Calculated properties

| crystal | symmetry | case | method | frequency ω at which the normalized cumulative κ$_L$ of 100 nm grains reaches 50% [cm⁻¹] | frequency ω at which the normalized cumulative κ$_L$ of 100 nm grains reaches 90% [cm⁻¹] |
|---|---|---|---|---|---|
| Ba3Ga3NbSi2O14 | P321 | at 300 K | DFT-r2SCAN | 53 | 212 |